First-principles data

Task: estimate the r2SCAN, calibrated result for Fe5Si2B (I4/mcm) (element: Fe).
Answer: Fe-57 chemical isomer shift 0.24 mm/s

Task: estimate the r2SCAN, calibrated result for Ta5Mo6Fe (Immm) (element: Fe).
Answer: Fe-57 chemical isomer shift 0.01 mm/s

Q: What does r2SCAN, calibrated give for ScFeAl (Amm2) (element: Fe)?
A: The Fe-57 chemical isomer shift is -0.01 mm/s.